DFT results

ordered Sr0.5Ca0.5ZrN2 [Imma, #74] by r²SCAN-L (remark: doubtful: it includes the strain energy of another functional's geometry) -> energy of formation -1.37 eV/atom
ordered BaSb0.75As0.25 [P1, #1] by DFT (r2SCAN) -> mean distance from As to its nearest neighbour 2.701 Å
B2 RuV, Pb incorporated on the Ru sublattice (Pb_Ru), site fraction 1/16 by SevenNet-0 (machine-learned potential) -> substitution energy 2.05 eV
Sn7Y3 [Cmmm, #65] by DFT (LDA) (remark: doubtful: it includes the strain energy of another functional's geometry) -> energy of formation -0.63 eV/atom